DFT results

Crystal, Case, Theory, Remark, Perpendicular distance d of the centre of mass from the sheet's central plane [Å], Centre-of-mass distance from the centre of the defect measured parallel to the sheet [Å], Acute angle between the molecular axis and the sheet normal [degrees], net charge of the molecule from Bader analysis [e], Shortest interatomic distance between the molecule's nitrogen and the sheet's molybdenum [Å], N-N bond length in the molecule [Å]
"one N2 molecule on free-standing monolayer 1H-MoS2 with two S vacancies on opposite faces, placed as close as they can be", chemisorbed, r²SCAN+rVV10, "one such state, which may not be the lowest", 0.00, 0.00, 0, -1.68, 2.04, 1.517